PtPd5Fe2 (space group I4/mmm) by r²SCAN → mass per unit volume 12.07 g/cm3, average nearest-neighbour interatomic distance 2.724 Å, length of lattice vector a 5.448 Å, cell parameter along the c axis 7.775 Å, average distance from Pt to its 12 nearest neighbors 2.732 Å, average distance from Pd to its 12 nearest neighbors 2.732 Å
SnGe3Te4 (space group P3m1) by r2SCAN+rVV10 → mass per unit volume 5.476 g/cm3, average nearest-neighbour interatomic distance 2.774 Å, length of lattice vector a 8.004 Å, cell parameter along the c axis 4.629 Å, average distance from Ge to its 3 nearest neighbors 2.756 Å, average distance from Sn to its 3 nearest neighbors 2.927 Å